Simulation summary

Formula  Symmetry  Case  observed  Functional  E<sub>f</sub> [eV per atom]
CaBe3O4  P-62c  -  -  DFT-r2SCAN  -2.96
β-arsenic(III) telluride  R-3m  non-spin-polarized  As2Te3 (C2/m): formation enthalpy -9 kcal/mol (298 K)  rev-vdW-DF2  -0.01